Within LDA, W<sub>2</sub>V<sub>2</sub>CN<sub>3</sub> [Cmmm, no. 65] (remark: doubtful: it includes the strain energy of another functional's geometry) is found to have an E<sub>f</sub> of -0.83 eV per atom.
RbNbI<sub>5</sub>Cl [P1, no. 1] was studied in mTASK (remark: doubtful), where its hole effective mass (harmonic mean over directions) equals 0.820 m0.